First-principles data

cubic MnBr2 [Pn-3m] was studied in r²SCAN+U+rVV10 fit to orders, where its magnon bandwidth from energy mapping equals 14 meV, its Curie–Weiss temperature ΘCW from exchange parameters fitted to magnetic orderings equals -148 K and its magnon velocity from energy mapping equals 6.0 km/s. As measured, MnBr2 (P-3m1) has a Curie-Weiss temperature of -2 K (fit 70-180 K).